DFT-r2SCAN gives Ga3Al (#221) a density of 5.72 g/cm³, a cohesive energy of 2.90 eV/atom and a states at Fermi level of 0.374 per eV per atom.
r²SCAN+rVV10 gives Tl2ZnS4 (I-4) a density of 5.85 g/cm³ and a cohesive energy of 3.07 eV/atom.
DFT-PBEsol predicts that Li2Ge (P-3m1) has a density of 3.27 g/cm³ and a states at Fermi level of 0.21 per eV per atom.
r²SCAN+rVV10 gives BaPb2As2 (#164) a density of 7.14 g/cm³, an energy above competing phases of 21 meV/atom and a cohesive energy of 3.59 eV/atom.
DFT-r2SCAN predicts that Nb4CoGe3 (#140) has a density of 8.57 g/cm³, an energy above competing phases of 103 meV/atom, a cohesive energy of 5.69 eV/atom and a states at Fermi level of 0.55 per eV per atom.
r²SCAN+rVV10 gives CaY2Te3 (#12) a density of 5.61 g/cm³, an energy above competing phases of 33 meV/atom, a cohesive energy of 4.73 eV/atom and a states at Fermi level of 0.46 per eV per atom.
r²SCAN+rVV10 predicts that CaZn2N2 (P-3m1) has a density of 5.44 g/cm³, an energy above competing phases of -108 meV/atom and a cohesive energy of 3.63 eV/atom.
r²SCAN+rVV10 predicts that RbAlTe2 (#140) has a density of 4.49 g/cm³, an energy above competing phases of -85 meV/atom and a cohesive energy of 3.34 eV/atom.
r²SCAN+rVV10 gives BaAg2Se2 (#139) a density of 6.92 g/cm³, an energy above competing phases of 9 meV/atom and a cohesive energy of 3.83 eV/atom.
DFT-r2SCAN predicts that TbNiAl4Ge2 (#166) has a density of 5.30 g/cm³, an energy above competing phases of -51 meV/atom and a states at Fermi level of 0.16 per eV per atom.
DFT-r2SCAN predicts that ScMoN2 (#194) has a density of 6.71 g/cm³, an energy above competing phases of 131 meV/atom, a cohesive energy of 6.04 eV/atom and a states at Fermi level of 0.76 per eV per atom.
DFT-r2SCAN gives Na2BaHgSb2 (#156) a density of 5.79 g/cm³, a cohesive energy of 2.34 eV/atom and a states at Fermi level of 0.027 per eV per atom.
rev-vdW-DF2 predicts that 12R-PbI2 has a density of 5.99 g/cm³ and an energy above competing phases of -398 meV/atom. As measured, PbI2 (P-3m1) has a density of 6.16 g/cm³ (specific gravity).
DFT-r2SCAN predicts that Sr(OCN)2 (Fdd2) has a density of 2.77 g/cm³ and a cohesive energy of 5.87 eV/atom.
DFT-r2SCAN gives Ca4Ti3GeO12 (#14) a density of 4.31 g/cm³, an energy above competing phases of 7 meV/atom and a cohesive energy of 6.23 eV/atom.
DFT-r2SCAN gives BaMo2N4 (Pmn21) a density of 4.63 g/cm³, a cohesive energy of 5.32 eV/atom and a states at Fermi level of 0.345 per eV per atom.
DFT-r2SCAN gives InS (#166) a density of 5.13 g/cm³, an energy above competing phases of 107 meV/atom and a cohesive energy of 3.28 eV/atom. In experiments on InS (orthorhombic, Pnnm), the density is 5.2 g/cm³ (298 K).
DFT-r2SCAN predicts that Na2TiO3 (#12) has a density of 3.55 g/cm³, an energy above competing phases of 10 meV/atom and a cohesive energy of 5.21 eV/atom. As measured, Na2TiO3 (phase not stated) has a density of 3.19 g/cm³.
DFT-r2SCAN predicts that ZrTi2O2 (Cmmm) has a density of 5.94 g/cm³, an energy above competing phases of 35 meV/atom, a cohesive energy of 6.47 eV/atom and a states at Fermi level of 0.33 per eV per atom.
r²SCAN+rVV10 predicts that AgAuCl4 (#140) has a density of 5.37 g/cm³, an energy above competing phases of 22 meV/atom and a cohesive energy of 2.59 eV/atom.
DFT-r2SCAN gives WRh3 (#194) a density of 14.56 g/cm³, an energy above competing phases of -58 meV/atom, a cohesive energy of 6.35 eV/atom and a states at Fermi level of 0.77 per eV per atom.
r²SCAN+rVV10 predicts that InTeI (#14) has a density of 5.24 g/cm³, an energy above competing phases of -27 meV/atom and a cohesive energy of 2.73 eV/atom. Experimentally, it has a density of 5.07 g/cm³ (monoclinic, experimental density, not X-ray).
r²SCAN+rVV10 gives RbInSi2S6 (#140) a density of 2.67 g/cm³, an energy above competing phases of 40 meV/atom and a cohesive energy of 4.07 eV/atom.
rev-vdW-DF2 predicts that InRhCl6 (#149) has a density of 3.60 g/cm³ and an energy above competing phases of -2 meV/atom.